Formula	Symmetry	Case	Theory	Remark	Result
CHCHC* on O-precovered Ir(111), 3.9 O nm⁻²	-	1.03 nm² cell	r²SCAN+rVV10//rev-vdW-DF2	the same calculation in rev-vdW-DF2 missed its lab check on clean surfaces	E<sub>f</sub> (vs. CH<sub>4</sub>(g), H<sub>2</sub>(g)) 3.53 eV; ΔΔE_ads vs. clean surface (positive = weaker binding) 0.43 eV
c-In<sub>2</sub>O<sub>3</sub>	-	Va<sub>In</sub> center, on the In site with 6 O neighbours at a mean 2.19 Å, net spin 2 μB at charge +1 and 1 μB at charge 0	HISS	the same atoms are lower as another defect; such values missed their lab check	0 K emission peak width (FWHM) for capture of a CBM electron by the +1 charge state 0.50 eV
isolated slab with 8 metal-atom layers built from bulk ferroelectric Pca21 HfO<sub>2</sub> in the (101) orientation	-	polar axis c, with 1 × (O replaced by NH) on each face per 36 Å² cell	r²SCAN+rVV10	not checked against measurements; it may have no barrier to the lower form; only metastable	CN_eff (cation layer 1 from the polarization's positive face) 5.2; CN_eff (cation layer 2 from the polarization's positive face) 6.6; CN_eff (cation layer 3 from the polarization's positive face) 6.7; CN_eff (cation layer 4 from the polarization's positive face) 6.6; CN_eff (cation layer 5 from the polarization's positive face) 6.6; CN_eff (cation layer 6 from the polarization's positive face) 6.4
a parallel bilayer of HfS2 on ZrS2 in AbC AbC stacking	-	sites lettered from the bottom, anions in capitals, strained to a common lattice	rev-vdW-DF2 with spin-orbit coupling	not checked against measurements	VBM at Γ relative to the vacuum level above -6.456 eV; layer 1 character of the valence-band maximum (bottom layer = 1) 51 %; layer 2 character of the valence-band maximum (bottom layer = 1) 49 %; M-valley conduction band edge E<sub>c</sub> relative to the vacuum level on the upper side -5.496 eV; proportion of the conduction-band-edge state localised in layer 1 from the bottom 94 %; proportion of the conduction-band-edge state localised in layer 2 from the bottom 6 %
CHCOH on Ru(10-15)	-	-	r²SCAN+rVV10//rev-vdW-DF2	the same calculation in rev-vdW-DF2 missed its lab check	adsorption energy E<sub>ads</sub> (negative = bound) -4.18 eV; formation energy taking CH<sub>4</sub>(g), H<sub>2</sub>O(g) and H<sub>2</sub>(g) as reference states 1.81 eV
non-crystalline In–Ga–Zn oxide with [In]:[Ga]:[Zn] = 2:2:1	-	Zn atom (bonded to 4 O at 1.89 to 2.08 Å), defect-free, quenched sample 2	HSE06 on r²SCAN geometries	such values missed their lab check; a learned potential made the glass	electric quadrupole interaction constant C_Q(⁶⁷Zn) 23.6 MHz
Al(N(CH3)2)I2 adsorbed on Al-terminated γ-TiAl(110)	-	-	rev-vdW-DF2	this method missed its lab check; some starts fell apart, so it may be short-lived	adsorption energy E<sub>ads</sub> (negative = bound) -2.62 eV; reaction energy of formation from solid aluminum and the gases CH<sub>4</sub>, NH<sub>3</sub>, HI and H<sub>2</sub> -2.94 eV
interstitial O in amorphous In-Ga oxide (In:Ga = 2:1)	-	at a site where it rests at charge 0 as a peroxide ion, with O bonded to Ga at 2.07 Å, In at 2.31 Å, In at 2.55 Å, and O bonded to In at 2.14 Å, In at 2.19 Å, Fermi level at the conduction band minimum, against ½O2	DD-PBE0	a learned potential made the glass; not checked against measurements, and a related check on crystals missed; one site in one model	E<sub>form</sub>, charge state 0 0.90 eV; E<sub>form</sub>, charge state -2 -1.14 eV
OH-terminated amorphous InGaZnO<sub>4</sub> (6.9 OH nm⁻²)	-	Mo atom (in HMoO3; bonded to 3 O, and to O of the surface) of the adsorbed product of the step O-MoO2Cl* + H2O → O-MoO2(OH)* + HCl (earlier: MoO2Cl2 binds at O-H and loses Cl as HCl), coverage 0.86 per nm²	HSE06 ΔSCF on r²SCAN+rVV10 geometries	its lab check passed, but had no case like this; one small patch, and a learned potential made the glass; the surface is metastable, as it has a lower form; its calibration, in a metal, may not carry over; the product may have lower forms; less sure, as electrons probably drifted into a level that the hole pulls down; functionals disagree widely; less sure for a transition metal in a compound	Mo 3d5/2 XPS peak position on a binding-energy scale zeroed at the adsorbate-free surface's vacuum level and calibrated with one measured line 238.25 eV
RuAl	Pm-3m, no. 221	substrate-free layer, 0.84 nm thick, parallel to the (110) plane, 4 atomic layers	RPBE on rescaled r²SCAN geometries	functionals differ widely on its moments	max. site magnetic moment 0.00 Bohr magnetons
gaseous IrHCl	-	name: chlorohydridoiridium	ωB97X-D3(BJ)	-	ZPE 0.207 eV
the reaction CHCHCHCHCC* → CCHCHCHCC* + H* on Mo(111)	-	-	rev-vdW-DF2	not checked against measurements	reaction energy with each species adsorbed separately -0.65 eV
Cu(111) at a terrace loading of 1.1 Br/nm²	-	etch step *CuBr + *Br → CuBr2(g) (the Cu is an adatom, and takes Br from the terrace), 0.88 nm² cell	r²SCAN+rVV10	the open-shell product is less sure	zero-point contribution to ΔE<sub>rxn</sub> to the separated products -0.02 eV
gaseous BH2(tBu)⁺	-	doublet, rearranged, cation of: (tert-butyl)borane	ωB97X-D3(BJ)	-	shortest B–H distance 1.184 angstrom; shortest B–C distance 1.770 angstrom
gaseous AlMe(NH2)2	-	name: diamido(methyl)aluminium	ωB97X-D3(BJ)	-	ZPE 2.367 eV
isolated neutral Mn–Cu diatomic system	-	lowest electronic state found, classical scattering by the repulsive part of the potential, Mn striking Cu at rest, by laboratory energy	scalar-relativistic r²SCAN	not checked against measurements	S<sub>n</sub> at 186 eV 302 eV Å²; S<sub>n</sub> at 559 eV 552 eV Å²; S<sub>n</sub> at 1865 eV 980 eV Å²; S<sub>n</sub> at 5594 eV 1560 eV Å²